a-InGaZnO4 at a low density of 5.24 g/cm³, no defects introduced by r²SCAN with semicore states (remark: such values missed their lab check; a learned potential made the glass) => mean size of the quadrupole coupling C_Q of ¹⁷O (mean over 8 quenched samples) 4.07 MHz, mean size of the quadrupole coupling C_Q of ¹⁷O (lowest of 8 quenched samples) 3.86 MHz, mean size of the quadrupole coupling C_Q of ¹⁷O (highest of 8 quenched samples) 4.26 MHz, scatter (1σ) of the mean size of the quadrupole coupling C_Q of ¹⁷O (over 8 quenched samples) 0.13 MHz, mean size of the quadrupole coupling C_Q of ⁶⁷Zn (mean over 8 quenched samples) 26.5 MHz, mean size of the quadrupole coupling C_Q of ⁶⁷Zn (lowest of 8 quenched samples) 23.8 MHz